formula  symmetry  functional  ion-clamped dielectric constant (r²SCAN)  experiment
Ti4Mg3CaO12  R3, no. 146  r2SCAN  4.40  -
Al7YN8  Cm, no. 8  r2SCAN  4.62  -
3C-silicon carbide  F-43m, no. 216  r2SCAN  6.51  electronic permittivity = 6.38 (3C, infrared transmission)
vanadium pentoxide (V2O5)  P4, no. 75  r2SCAN  5.57  V2O5 (Pmmn): electronic permittivity = 4
Ag2KSbS4  I-42m, no. 121  r2SCAN  5.89  -
NbTlO2Br2  Amm2, no. 38  r2SCAN  5.15  -
Be4ZnSe5  R3m, no. 160  r2SCAN  5.73  -
Bi2CaO6  P-31m, no. 162  r2SCAN  4.28  -
lutetium oxide (Lu2O3)  R-3c, no. 167  r2SCAN  3.97  Lu2O3 (Ia-3): electronic permittivity = 4
GaCd2F7  Pnma, no. 62  r2SCAN  2.42  -
CsZnVO4·H2O  P1, no. 1  r2SCAN  3.27  -
SnZn2GeP4  I-4, no. 82  r2SCAN  10.56  -
rock-salt rubidium hydride  Fm-3m, no. 225  r2SCAN  2.64  -
Zr5Mg2O12  P-1, no. 2  r2SCAN  4.36  -
WAl2O6  P-31m, no. 162  r2SCAN  4.84  -
NbSnBaRbO6  P6_3mc, no. 186  r2SCAN  4.10  -